With WC, we obtain for orthorhombic Nb3W (Immm) a density of states within about 0.2 eV of the Fermi level of 1.046 states/eV per atom and a mean Fermi velocity of 4.717 10⁵ m/s.